DFT results

Within PBEsol, WMo$_{4}$C$_{3}$ (#140) is found to have a formation energy from the elements of 0.33 eV/atom. Within PBEsol, BaScSiF (#129) is found to have a formation energy from the elements of -1.74 eV/atom. Within SevenNet-0 (machine-learned potential), NaCuZrS$_{3}$ (#63) is found to have a formation energy from the elements of -1.19 eV/atom. Within r2SCAN, Sr4Al2Ge2BiAs (Pm) (remark: doubtful: it includes the strain energy of another functional's geometry) is found to have a formation energy from the elements of -0.69 eV/atom. Within mBEEF, Pt4Cu3Ag2 (Imm2) (remark: doubtful: it includes the strain energy of another functional's geometry) is found to have a formation energy from the elements of 0.00 eV/atom. C$_{20}$H$_{28}$Se$_{4}$ (#2) was studied in TM (remark: doubtful: it includes the strain energy of another functional's geometry), where its formation energy from the elements equals -0.07 eV/atom. scheelite LuNbO$_{4}$ was studied in HSE06, where its formation energy from the elements equals -3.26 eV/atom. Cr4Mo (R-3m) was studied in RPA@r2SCAN, where its formation energy from the elements equals 0.06 eV/atom.